crystal	space group	case	method	remark	result
adsorbed TiBr on the aluminum-terminated (110) surface of Al<sub>3</sub>Ti already bearing 5.7 Al(CH<sub>3</sub>) per square nanometer	-	simulation cell of 1.4 nm² in the surface plane	RPBE//rev-vdW-DF2	the same calculation in rev-vdW-DF2 missed its lab check on clean surfaces; the layer rearranges into a lower form than its reference; the program warned about an electronic state; the search may have missed a lower arrangement of the layer	E<sub>ads</sub> − E<sub>ads</sub>(clean surface), positive if weaker -0.14 eV
orthorhombic ZrSi<sub>2</sub>	Cmcm	B at a vacancy trap on the Si sublattice, lowest-energy Si site, B coordinated by 2 Si	r2SCAN meta-GGA	rough, from a coarse k-mesh	relaxation volume -8.3 Å^3
3C-SiC	F-43m	Mo on Si's site, net spin 1 μB at charge +1 and 2 μB at charge 0	HISS	from an extrapolated curve; such barriers missed their lab check, and real ones can be far lower	classical activation energy for hole capture at charge 0, from the CC diagram 0.76 eV
hexagonal ZrB<sub>2</sub>	P6/mmm	Au on the B site (Au<sub>B</sub>)	PBEsol on r²SCAN geometries	not checked against measurements; may not be converged with the cell's size	heat of solution of gold (references: bulk Au and bulk B) 4.82 eV